DFT-HSE06 gives Sc on Hf's site next to W on Hf's site in HfZrO4 (space group Pc) (an ordered alloy) an association energy (energy released on pairing) for Sc(Hf)× + W(Hf)•• ⇌ (Sc(Hf)-W(Hf))•• of 0.16 eV, an association energy (energy released on pairing) for Sc(Hf)′ + W(Hf)•• ⇌ (Sc(Hf)-W(Hf))• of 0.42 eV, an association energy (energy released on pairing) for Sc(Hf)′ + W(Hf)• ⇌ (Sc(Hf)-W(Hf))× of 0.23 eV, an association energy (energy released on pairing) for Sc(Hf)′ + W(Hf)× ⇌ (Sc(Hf)-W(Hf))′ of 0.03 eV and an association energy (energy released on pairing) for Sc(Hf)′ + W(Hf)′ ⇌ (Sc(Hf)-W(Hf))′′ of -0.07 eV.